Simulation summary

[AM05] monoclinic titanium diselenide [P21/m]: mean density of states in a window of roughly ±0.4 eV centred on E_F = 0.342 states/eV per atom
[PBEsol+D3] cubic antiperovskite Ba3SnO: formation energy per atom = -1.5 eV/atom
[HSE06] cubic gallium phosphide [Fm-3m], same cell size and shape as InP: theoretical E_g = 0.0 eV [observed: GaP (phase not stated): band gap 2.26 eV (indirect, p-type)]
[GGA-PBEsol] trigonal SnSi5C6 [P31m]: transverse acoustic velocity v_T in polycrystalline form = 6.261 km/s, Debye temperature Θ_D from the average sound velocity = 920.9 K
[MGGAC] tetragonal Ti2MnIr2CuGa2 [P-4m2]: mean density of states in a window of roughly ±0.2 eV centred on E_F = 0.291 states/eV per atom
[HSE06+D3(BJ)] rhombohedral aluminum monoselenide [R-3m]: theoretical lowest direct band-gap energy E_dir = 2.974 eV, energy relative to the R3m phase = 6.53 meV/atom
[GGA-PBEsol] In7N2P4As [R3m] (remark: without LO-TO splitting): highest optical phonon frequency at Γ = 500 1/cm
[MS0] tetragonal ZnHfN2 [I-42d] (remark: doubtful): hole conductivity effective mass (directional harmonic mean) = 1.044 m_0